First-principles data

[HISS] Ag₂Y₃Si₄ in C2/m, neutral yttrium-site vacancy (site 1 of 2), 27 atoms per supercell: DOS within ~0.4 eV of E_F = 0.261 states/eV per atom
[OFR2] Hf3Co2Ni4Si6 in C2/m: DOS within ~0.4 eV of E_F = 0.516 states/eV per atom, spin polarization P close to the Fermi level = -9.41 %, largest on-site spin moment = 0.731 Bohr magnetons
[LDA] hexagonal W₂N₃, boron replacing nitrogen (3-fold site), 1/24 substitution: DOS within ~0.4 eV of E_F = 0.250 states/eV per atom
[AM05] Sn₂Sc₆O in P3̄m1, neutral scandium antisite on the tin site, 27 atoms per supercell: DOS within ~0.4 eV of E_F = 1.083 states/eV per atom
[r2SCAN+SOC] CuSc₄C₂Sb in P6̄m2: DOS within ~0.4 eV of E_F = 0.472 states/eV per atom
[r2SCAN+SOC] MoP in P3m1, Mg substituting for Mo, 1 in 18: DOS within ~0.4 eV of E_F = 0.377 states/eV per atom
[HSE] Sn₂Ag₄Se₅ in C2/m, bismuth replacing tin, 1/6 substitution: DOS within ~0.4 eV of E_F = 0.363 states/eV per atom
[LDA] Ga₃LaMg₉ in P1̄, lead replacing magnesium (12-fold site), 1/18 substitution: DOS within ~0.4 eV of E_F = 0.389 states/eV per atom